Simulation summary

rhombohedral LiCuNi₂O₆ (lithium copper nickel oxide) (#146) by r2SCAN+rVV10 -> density 5.42 g/cm³, energy above competing phases 57 meV/atom, cohesive energy 4.35 eV/atom